crystal  case  theory  remark  result
nitrided SiO2 layer on (001)-oriented Si  N atom (bonded to 3 Si at 1.73 to 1.77 Å; 2.8 Å from the defect's centre; 0.3 Å into the amorphous SiO2 from the interface) at a regular Si-Si bond with added S (charge 0; 0.9 Å into the Si from the interface) in a stack  r²SCAN ΔSCF on HSE06 geometries  atoms' shifts narrowly missed their lab check; one small model of the interface  N 1s peak position in binding energy (zero at the Si VBM, one-point experimental calibration) 397.24 eV
amorphous In-Ga-Zn oxide (In:Ga:Zn = 4:1:1)  In atom (bonded to 5 O; 3.71 Å from the defect) at interstitial H (charge -1; as H on metal; nearest metals Zn at 1.6 Å, In at 1.9 Å, Ga at 2.8 Å, In at 2.9 Å and Ga at 3.0 Å)  HSE06 on r²SCAN geometries  such values missed their lab check, which had only other elements; a learned potential made the glass; usually not the lowest form at this charge; includes a lasting rearrangement of the glass  C_Q (e²qQ/h) of ¹¹⁵In -273 MHz